DFT results

[r2SCAN] Ir2Si2Sr (I4/mmm), (100) slab, 4.1 Å thin film: calculated E_gap = 0.0 eV
[HSE06] Pt5Ta4Zn (P4/mmm), (101) slab, 8.3 Å thin film: calculated E_gap = 0.0 eV
[HSE06] Ba6FO5 (C2/m): calculated E_gap = 0.0 eV
[HSE06] MgZn2Te3 (I-4m2), (100) surface, 10.9 Å film: calculated E_gap = 2.7 eV
[mTASK] AgSn (I4/m), (110) slab, 22.5 Å thin film: calculated E_gap = 0.0 eV
[PBEsol] SrC2 (strontium dicarbide) (C2/m): calculated E_gap = 2.2 eV
[r2SCAN] Mn3P, (001) film, about 9 Å thick, with V for the outermost Mn (remark: doubtful): calculated E_gap = 0.0 eV
[HISS] Al5Cu (P4/mmm), (101) slab, 8.2 Å thin film: calculated E_gap = 0.0 eV
[HISS] double perovskite strontium cobalt tungstate (I4/m), (100) slab, 8.3 Å thin film (remark: not the ground state): calculated E_gap = 2.8 eV
[HISS] MnPd4Ti3 (P4/mmm), (110) slab, 8.7 Å thin film: calculated E_gap = 0.0 eV
[mBEEF] Rh4Ru (I4/m): calculated E_gap = 0.0 eV
[r2SCAN+SOC] RuSeSn (P21/c), (100) slab, 11.8 Å thin film (remark: doubtful: the gap is so narrow that the bands may be crossed or inverted): calculated E_gap = 0.1 eV